Computed values

According to r²SCAN, a Cd dopant on a Sc site (CdSc) (14-fold site) in tetragonal AgSc$_{3}$Mg$_{4}$ in P4/mmm (1/12 substitution) has a density of states within about 0.4 eV of the Fermi energy of 0.729 states/eV per atom.
At the MVS level, a Cd dopant on an In site (CdIn) (site 2 of 3) in hexagonal In$_{2}$Pt$_{3}$ in P6$_{3}$/mmc (1/16 substitution) shows a density of states within about 0.4 eV of the Fermi energy of 0.241 states/eV per atom.
According to GGA-PBEsol, a neutral C vacancy (site 3 of 7) in Hf3Nb3TiC7 in Cm (42-atom cell) has a density of states within about 0.4 eV of the Fermi energy of 0.218 states/eV per atom.
According to vdW-DF3-opt1, a Hg dopant on an Al site (HgAl) (site 4 of 4) in hexagonal Al$_{7}$Cu$_{2}$Ag$_{5}$ in P$\bar{6}$m2 (3.57% Hg doping) has a density of states within about 0.4 eV of the Fermi energy of 0.252 states/eV per atom.
At the r²SCAN level, Zr6PdBi2 in P31m shows a density of states within about 0.4 eV of the Fermi energy of 0.696 states/eV per atom.
According to GGA-PBEsol, orthorhombic Rh$_{3}$Ru$_{2}$OsBa$_{3}$P$_{6}$ in F222 has a density of states within about 0.4 eV of the Fermi energy of 0.399 states/eV per atom, a VRH shear modulus G of 56.65 GPa, a modulus of elasticity (Hill average) of 143.4 GPa, a highest Γ-point phonon frequency of the simulation cell of 407.4 1/cm, an enthalpy of mixing ΔH$_{mix}$ from the I$\bar{4}$m2 end members BaRuRhP$_{2}$ and BaOsRhP$_{2}$ of -1.468 meV per atom and a VRH Poisson's ratio of 0.266.
According to MN15-L, a neutral Al-on-Ru antisite in Hf2RuAl3 in R-3m (24-atom cell) has a density of states within about 0.4 eV of the Fermi energy of 0.654 states/eV per atom.
According to r²SCAN, a Si dopant on a Ge site (SiGe) in tetragonal AgNiCaGe in P4/nmm (1/8 substitution) has a density of states within about 0.4 eV of the Fermi energy of 0.565 states/eV per atom.